Calculations on SiIN(C(CH₃)(NCH₃))(CH₃) on Co/Si-terminated CoSi₂(110) with rev-vdW-DF2 yield a net QTAIM charge on the adsorbate of -1.03 e, an adsorbate-induced work function change, one adsorbate per 1.21 nm² of -0.58 eV and a highest harmonic wavenumber of the adsorbate of 3029 1/cm.